Simulation summary

With RPBE ΔSCF on r2SCAN+rVV10 geometries, we obtain for an N atom (bonded to 3 C, and to Mo of the surface; one of 2 alike) of intact adsorbed 1,3-dimethylimidazol-2-ylidene on bare Mo(110) (coverage 0.89 per nm²) (remark: not checked against measurements) a core-level N 1s binding-energy shift (relative to N bonded to 3 C in gaseous IMe, after adding the adsorbate-free surface's work function) of -1.16 eV.

With r²SCAN, we obtain for W on Ti's site in amorphous Ti42Si8N50 (mean over sites) (remark: not checked against measurements; a learned potential made the glass; other atoms move most in some hops; sites were chosen for an easy hop of the host's atom) a vacancy-mechanism activation energy referenced to Ti self-diffusion, ΔE_m − E_b with E_b positive for attraction of 0.66 eV.

Calculations on the reaction COH* → OH* + C* on Ir(111) with rev-vdW-DF2 yield a C-O bond length in the transition state (breaking bond) of 2.12 Å, a ν‡ (magnitude of the imaginary frequency, fixed slab) of 169 1/cm, a net atomic Bader charges summed over the adsorbate in the transition state of -0.67 e and a zero-point energy correction to the forward activation energy of -0.04 eV.

Calculations on hydrogen interstitial defect in amorphous In-Ga-Zn oxide of metal composition In:Ga:Zn = 1:3:6 (mean over sites, Fermi level at the conduction band minimum, against ½H2) with HISS (remark: a learned potential made the glass; not checked against measurements; some of its traps are shallow in r2SCAN, and may ionise in a larger cell) yield a ΔE_f (charge -1) of 0.10 eV.

Calculations on the aqueous equilibrium [TiO(OH)4]²⁻ + Cl⁻ + H⁺ ⇌ [TiO2Cl(OH)]²⁻ + 2 H2O with ωB97M-V/SMD//B3LYP-D4 with 12 explicit outer waters plus a DLPNO-CCSD(T) correction found without them (remark: not checked against measurements, and ωB97M-V/SMD's mean absolute error on binding constants is 1.8 log units) yield a log10 equilibrium constant (25 °C) of 3.3.

Calculations on C on Al's site in α-Al2O3 (R-3c) (charge +1, C relaxed off the site) with HSE yield a smallest eigenvalue of the on-site force-constant matrix of C of 24.0 eV/Å², an on-site force constant of C along the intermediate principal axis of 72.4 eV/Å² and a C self-force constant along the stiffest principal axis of 72.4 eV/Å².

With PBEsol (partly with r2SCAN force constants) + T-matrix and Boltzmann transport, we obtain for a substitutional Cd dopant in germanium (charge -2, no free-carrier scattering, 1e20 defects/cm³) (remark: the same calculation in r2SCAN missed its lab check on dopants that give free carriers; the host's gap nearly or wholly closes in this functional; sensitive to a small gap between the defect's levels) a mean rate of pure mass-difference scattering of phonons by defects at 0.5 THz of 0.0044 ns⁻¹, a mean rate of pure mass-difference scattering of phonons by defects at 1 THz of 0.092 ns⁻¹, a mean rate of pure mass-difference scattering of phonons by defects at 1.5 THz of 1.1 ns⁻¹, a mean rate of pure mass-difference scattering of phonons by defects at 2 THz of 8.5 ns⁻¹, a mean rate of pure mass-difference scattering of phonons by defects at 3 THz of 6.0 ns⁻¹ and a mean rate of pure mass-difference scattering of phonons by defects at 4 THz of 2.2 ns⁻¹.

With rev-vdW-DF2, we obtain for adsorbed SiCl3 on the Si-terminated (111) surface of C54-phase TiSi2 at a preadsorbed Si coverage of 8.8 atoms nm⁻² (1.36 nm² cell) (remark: this method missed its lab check on clean surfaces) a formation energy relative to HCl(g), SiH4(g) and H2(g) of -3.18 eV and a coverage-induced change in adsorption energy from the clean surface (positive if weaker) of 0.08 eV.

With GGA-PBEsol, we obtain for perovskite SrTiO3 with 1 La for Sr and 1 Li for Sr in 4 formula units (lowest arrangement found, stress-free, space group Cm, pseudocubic axes a ≤ b ≤ c) (remark: not checked against measurements) a unit-cell dimension a of 3.820 Å, a b lattice parameter of 3.898 Å, a cell length c of 3.914 Å, a unit-cell volume per formula unit (V/Z) of 58.26 Å^3, a mean metal–anion–metal bridging angle between octahedra of 162.5 degrees and a largest departure of a unit-cell angle from 90° of 1.0 degrees.

Calculations on a C atom (bonded to 3 H and N; C-N 1.48 Å; one of 5 alike) of intact adsorbed Al(NMe2)3 on clean NiAl(110) slab (coverage 1.08 per nm²) with r2SCAN on r2SCAN+rVV10 geometries yield a ground-state Bader charge of C of 0.28 e, a QTAIM charge of C in the presence of the core hole, including the hole's charge of -0.80 e, an adsorbate Bader electron gain in the core-hole state (overstates charge transfer) of 0.41 and an initial-state C 1s CLS range over like atoms (max − min) of 0.30 eV.

Calculations on clean TiN(100) with adsorbed TaF5 (coverage 0.86 per nm², intact) with rev-vdW-DF2 (remark: the same calculation in r2SCAN+rVV10 missed its lab check; counts from the monomer, though the vapour can be largely dimers) yield an E_ads (negative for stable adsorption) of -3.25 eV.

Calculations on an O atom (bonded to 1 In and 2 Ga; 2.79 Å from the defect) at an O vacancy holding two H (charge +2; as one H on metal and a hydroxyl; the missing O was bonded to 2 Ga and 1 Zn; nearest metals Ga at 1.8 Å, Zn at 1.9 Å, Ga at 2.4 Å, In at 2.8 Å and Zn at 3.6 Å) in amorphous InGaZnO4 (cooled at 270 K/ps) with HSE06 on r2SCAN geometries (remark: such values missed their lab check; a learned potential made the glass; includes a lasting rearrangement of the glass) yield a nuclear quadrupole coupling constant C_Q of ¹⁷O of -4.03 MHz.

With PBEsol ΔSCF on HSE06 geometries, we obtain for an O atom (bonded to 2 Si at 1.61 to 1.64 Å with an angle of 134°; 0.8 Å into the amorphous HfSiO4 from the interface) in a stack of Si(001)–HfSiO4 interface (remark: atoms' shifts narrowly missed their lab check; one small model of the interface) a ΔE_B(O 1s) referenced to the average line position inside the a-HfSiO4 layer of 0.50 eV, an O 1s BE shift due to initial-state effects, relative to the average BE inside the a-HfSiO4 layer of 0.55 eV and an electronic relaxation contribution to the O 1s BE shift from the average over interior oxygen atoms of the amorphous HfSiO4 of -0.05 eV.

Calculations on an O atom (bonded to 3 Ga at 1.83 to 1.88 Å) in amorphous indium gallium zinc oxide with an atomic ratio of In:Ga:Zn = 1:2:1 (defect-free, quenched sample 1) with r²SCAN (remark: such values missed their lab check; a learned potential made the glass) yield a nuclear quadrupole coupling constant C_Q of ¹⁷O of 5.31 MHz and a η_Q of 0.50.

With LC-ωPBE-D3(BJ)/SMD//B3LYP-D4, we obtain for HF2⁻-induced splitting of Hf(OH)3-OHf(OH)3 (HfO2 model cluster) at its Hf–O bond under aqueous conditions (no further explicit waters, etchant at 1 mol/L, a path on which the metal first binds the new group) (remark: this method missed its lab check; includes the metal's uptake of water; the metal may hold too few waters; with so few waters the separated reactants lie too high, so the etchant seems too reactive; forms with a further bridge, which can be much lower, were left out) a G(product complex) − G(separated reactants) at 25 °C of -64.8 kJ/mol.

Calculations on a 4-layer stack of H-MoTe2 in AbA CaC BcB CbC stacking (sites lettered from the bottom, anions in capitals) with r2SCAN+rVV10 (remark: not checked against measurements) yield an E_v(Γ) vs. top-surface vacuum level of -4.955 eV, a proportion of the valence-band-edge state localised in layer 1 from the bottom of 22 %, a proportion of the valence-band-edge state localised in layer 2 from the bottom of 51 %, a proportion of the valence-band-edge state localised in layer 3 from the bottom of 24 %, a proportion of the valence-band-edge state localised in layer 4 from the bottom of 4 % and an E_CBM at wave vector 0.60 × ΓK w.r.t. the vacuum above the top surface of -3.958 eV.

Calculations on amorphous indium zinc oxide (In:Zn = 1:3) with self-trapped holes forming a peroxide defect of charge +2 (on atoms within a few Å of an O site at the top of the valence band, originally bonded to Zn at 1.90 Å, Zn at 1.92 Å, Zn at 2.01 Å, Zn at 2.06 Å, Fermi level at the conduction band minimum, against the perfect film) with HSE06 (relaxed in HSE06) (remark: a learned potential made the glass; not checked against measurements, and a related check on crystals missed; one site in one model) yield a ΔE_f (charge +2) of 3.09 eV.

With transition-state theory with Eckart tunneling on ωB97M-V//ωB97X-D3(BJ), we obtain for the gas-phase oxidative addition WCp2 + SiH2Cl2 → WH(SiHCl2)Cp2 (remark: this method missed its lab check on rates; part of the path wasn't followed, so the barrier may be higher; needs a change of spin, so may be far slower; overstated, as the saddle lies below the reactants; may be far slower at low pressure; strong spin-orbit coupling is left out) a common logarithm of the limiting high-pressure second-order rate constant in cm³/(molecule·s) at 100 °C via the triplet pathway of -16.4, a common logarithm of the limiting high-pressure second-order rate constant in cm³/(molecule·s) at 200 °C via the triplet pathway of -16.2, a common logarithm of the limiting high-pressure second-order rate constant in cm³/(molecule·s) at 300 °C via the triplet pathway of -16.0 and a common logarithm of the limiting high-pressure second-order rate constant in cm³/(molecule·s) at 400 °C via the triplet pathway of -15.9.

Calculations on the gas-phase reaction AsH2Me → AsH + CH4 with r2SCAN-D4//PBE0-D3(BJ) (remark: not checked against measurements; the products need a change of spin) yield an enthalpy of activation, ΔH‡, at T = 298 K for one step of 202.3 kJ/mol.

Calculations on wurtzite Al0.67Sc0.33N with B on 16.7% of the cation sites ((0001) film at +2% biaxial strain, one quasi-random Al24Sc16B8N48 cell, lowest unconstrained path found for polarization reversal in 48 formula units) with LDA (remark: not checked against measurements) yield a switching barrier E_b of 56.3 meV per formula unit.

Calculations on wurtzite AlN with Y on 16.7% of the cation sites ((0001) film at +2% biaxial strain, one quasi-random Al40Y8N48 cell, uniform polarization reversal through the layered hexagonal structure) with HSE06 on r2SCAN+rVV10 geometries (remark: not checked against measurements) yield a switching barrier E_b of 270.9 meV per formula unit.

Calculations on the intermediate in the aqueous cleavage of the B-F bond of [B(OH)2F-F]⁻ by water (helped by HF) (3 further explicit waters, etchant at 1 mol/L, dissociative path; at this point: with the bond broken and nothing in its place) with ωB97M-V/SMD//B3LYP-D4 yield an IAO atomic charge at the B centre of 1.05 e and an IAO partial charge of the leaving fluorine atom of -0.60 e.

With r2SCAN+rVV10, we obtain for wurtzite Al0.542Sc0.458N, 180° domain wall, (11-20) wall plane (the armchair inversion boundary, one random arrangement of 240 sites) an a-axis lattice parameter (single domain) of 3.347 Å and a c_single-domain of 4.892 Å.

With PBE0-D3(BJ) on r2SCAN+rVV10 geometries, we obtain for one Ne atom in amorphous HfSiO4 (remark: not checked against measurements; a learned potential made the glass) an E_sol (most stable site, vs. free gas, < 0 if bound, median of 5 cells) of -0.11 eV.